Formula & Symmetry & System & Method & Remark & Result \\
\hline
CuGePTe & R3m, rhombohedral & - & HSE06 hybrid DFT & - & E$_{f}$ 0.0 eV atom⁻¹ \\
scheelite LuNbO$_{4}$ & I4$_{1}$/a, tetragonal & - & DFT (PBEsol) & doubtful & electron effective mass m* 2.11 m_e \\
Si2CGe & P-4m2 & - & PET-OMat-S (machine-learned potential) & - & E$_{f}$ 0.2 eV atom⁻¹ \\
O & P4$_{2}$/mnm, tetragonal & 4.5 GPa & r2SCAN+D3(BJ)-ATM & - & net magnetic moment μ 1.0 μB/atom \\